Calculated properties

At the harmonic transition-state theory on rev-vdW-DF2 level, the reaction MoO(OH)I2* → MoO2I2* + H* on Mo(111) (remark: this method missed its lab check on barriers; the barrier may be far too high, as the path may not begin at the reactant's lowest pose) shows a log10 of the forward rate constant in s⁻¹ at 200 °C of -4.6, a log10 of the forward rate constant in s⁻¹ at 300 °C of -1.6 and a log10 of the forward rate constant in s⁻¹ at 400 °C of 0.5. At the harmonic transition-state theory on RPBE//rev-vdW-DF2 level, the reaction CH3C(CH)OH* → CH3C(C)OH* + H* on Ru(0001) shows a log10 of the forward rate constant in s⁻¹ at 200 °C of 13.0, a log10 of the forward rate constant in s⁻¹ at 300 °C of 13.1, a log10 of the forward rate constant in s⁻¹ at 400 °C of 13.1 and a base-10 logarithm of the per-site reverse rate constant in s⁻¹ at 300 °C and unit coverages of 5.9. At the harmonic transition-state theory on RPBE//rev-vdW-DF2 level, cyclo[CCH(O)CHCHCHCH]* → cyclo[CCCH(O)CHCHCH]* + H* on Rh(211) shows a log10 of the forward rate constant in s⁻¹ at 200 °C of 8.6, a log10 of the forward rate constant in s⁻¹ at 300 °C of 9.4, a log10 of the forward rate constant in s⁻¹ at 400 °C of 10.0 and a base-10 logarithm of the per-site reverse rate constant in s⁻¹ at 300 °C and unit coverages of 6.5. At the harmonic transition-state theory on RPBE//rev-vdW-DF2 level, the surface reaction Ti(NH$_{3}$)Br$_{4}$_ads → Ti(NH$_{2}$)Br$_{4}$_ads + H_ads on TiN(100), N/Ti termination (remark: a much lower path may exist) shows a log10 of the forward rate constant in s⁻¹ at 200 °C of -4.7, a log10 of the forward rate constant in s⁻¹ at 300 °C of -1.8, a log10 of the forward rate constant in s⁻¹ at 400 °C of 0.3 and a base-10 logarithm of the per-site reverse rate constant in s⁻¹ at 300 °C and unit coverages of 4.4. According to harmonic transition-state theory on r²SCAN+rVV10//rev-vdW-DF2, the reaction MoO2(NH3)Cl* → MoO2(NH2)Cl* + H* on Mo/N-terminated β-Mo2N(001) (remark: the same calculation in rev-vdW-DF2 missed its lab check on barriers) has a log10 of the forward rate constant in s⁻¹ at 200 °C of 8.0, a log10 of the forward rate constant in s⁻¹ at 300 °C of 8.7, a log10 of the forward rate constant in s⁻¹ at 400 °C of 9.2 and a base-10 logarithm of the per-site reverse rate constant in s⁻¹ at 300 °C and unit coverages of -2.0. According to harmonic transition-state theory on rev-vdW-DF2, Al(CH$_{3}$CH(CH$_{2}$)CH$_{3}$)2Cl(ad) → Al(CH$_{3}$CH(CH$_{2}$)CH$_{3}$)Cl(ad) + CH$_{3}$CH(CH$_{2}$)CH$_{3}$(ad) on CoAl(110) (Al/Co-terminated) (remark: this method missed its lab check on barriers; no saddle, as the path falls straight to the products) has a log10 of the forward rate constant in s⁻¹ at 200 °C of 12.2, a log10 of the forward rate constant in s⁻¹ at 300 °C of 12.3, a log10 of the forward rate constant in s⁻¹ at 400 °C of 12.4, a base-10 logarithm of the per-site reverse rate constant in s⁻¹ at 300 °C and unit coverages of 8.3 and a reactive sticking coefficient at 300 °C (log10) of 0.0. At the harmonic transition-state theory on r²SCAN+rVV10//rev-vdW-DF2 level, the reaction Ti(N(CH3)2)Cl* → Ti(N(CH3)2)* + Cl* on Al-terminated γ-TiAl(110) (remark: the same calculation in rev-vdW-DF2 missed its lab check on barriers; the energy of spin polarization is rev-vdW-DF2's; the slab's lower magnetic state isn't used) shows a log10 of the forward rate constant in s⁻¹ at 200 °C of 0.6, a log10 of the forward rate constant in s⁻¹ at 300 °C of 2.6, a log10 of the forward rate constant in s⁻¹ at 400 °C of 4.0 and a base-10 logarithm of the per-site reverse rate constant in s⁻¹ at 300 °C and unit coverages of 12.4. According to harmonic transition-state theory on rev-vdW-DF2, the splitting of CH$_{3}$OH* into CH$_{3}$* and OH* on the Al$_{3}$Ta(110) surface with aluminum as the outermost layer (remark: this method missed its lab check on barriers; a structure isn't fully relaxed; the program warned about an electronic state) has a log10 of the forward rate constant in s⁻¹ at 200 °C of 5.4, a log10 of the forward rate constant in s⁻¹ at 300 °C of 6.9, a log10 of the forward rate constant in s⁻¹ at 400 °C of 8.0, a base-10 logarithm of the per-site reverse rate constant in s⁻¹ at 300 °C and unit coverages of -8.0 and a reactive sticking coefficient at 300 °C (log10) of -3.2. At the harmonic transition-state theory on r²SCAN+rVV10//rev-vdW-DF2 level, the reaction Ta(NH)Br3* → TaNBr3* + H* on N-terminated ε-TaN(10-11) (remark: the same calculation in rev-vdW-DF2 missed its lab check on barriers) shows a log10 of the forward rate constant in s⁻¹ at 200 °C of 8.2, a log10 of the forward rate constant in s⁻¹ at 300 °C of 9.1, a log10 of the forward rate constant in s⁻¹ at 400 °C of 9.7 and a base-10 logarithm of the per-site reverse rate constant in s⁻¹ at 300 °C and unit coverages of -2.3. At the harmonic transition-state theory on rev-vdW-DF2 level, Al(Me-amd)(CH$_{3}$)$_{2}$* dissociation into Al(Me-amd)(CH$_{3}$)* and CH$_{3}$* on Al/Rh-terminated RhAl(110) (Me-amd: N,N'-dimethylacetamidinate) (remark: this method missed its lab check on barriers) shows a log10 of the forward rate constant in s⁻¹ at 200 °C of 11.2, a log10 of the forward rate constant in s⁻¹ at 300 °C of 11.4, a log10 of the forward rate constant in s⁻¹ at 400 °C of 11.6, a base-10 logarithm of the per-site reverse rate constant in s⁻¹ at 300 °C and unit coverages of 6.9 and a reactive sticking coefficient at 300 °C (log10) of 0.0. At the harmonic transition-state theory on RPBE//rev-vdW-DF2 level, the dissociation of adsorbed CH$_{3}$CHCH$_{2}$ into adsorbed CH$_{2}$CHCH$_{2}$ and H on Ir(211) shows a log10 of the forward rate constant in s⁻¹ at 200 °C of 11.1, a log10 of the forward rate constant in s⁻¹ at 300 °C of 11.4, a log10 of the forward rate constant in s⁻¹ at 400 °C of 11.6, a base-10 logarithm of the per-site reverse rate constant in s⁻¹ at 300 °C and unit coverages of 4.6 and a reactive sticking coefficient at 300 °C (log10) of 0.0.